{"compound": "LaInO3 (lanthanum indium oxide)", "space_group": "P2_1/m", "method": "PBEsol", "bulk elastic modulus [GPa]": 90}
{"compound": "ZrWS4 (zirconium tungsten sulfide)", "space_group": "P-6m2", "method": "rVV10", "remark": "without LO-TO splitting", "highest phonon wavenumber at q = 0 (without LO–TO splitting) [cm-1]": 392}
{"compound": "Cs2ScLuS4 (cesium scandium lutetium sulfide)", "space_group": "P-3m1", "method": "LDA", "directionally averaged hole effective mass (harmonic mean) [m_e]": 0.591}
{"compound": "RbLiHgF6 (rubidium lithium mercury fluoride)", "space_group": "P312", "method": "HSE06", "D(E) averaged from about 0.2 eV below to about 0.2 eV above E_F [states/eV per atom]": 0.916}
{"compound": "Cu2SnBr6 (copper tin bromide)", "space_group": "R-3", "system": "at 8 GPa", "method": "PET-MAD-S 1.6+D3(BJ) (machine-learned potential)", "remark": "without LO-TO splitting", "highest phonon wavenumber at q = 0 (without LO–TO splitting) [cm-1]": 233}
{"compound": "intermetallic Ti2Co2Ag", "space_group": "Immm", "method": "PET-OMat-S (machine-learned potential)", "min. optical phonon freq. at Γ (imag. as negative) [cm-1]": 83.48}
{"compound": "W4Te5Se3", "space_group": "Cm", "method": "rVV10", "bulk elastic modulus [GPa]": 43}
{"compound": "KMgTlF4 (potassium magnesium thallium fluoride)", "space_group": "I4mm", "method": "optB88-vdW", "ΔH_f [eV per atom]": -3.11}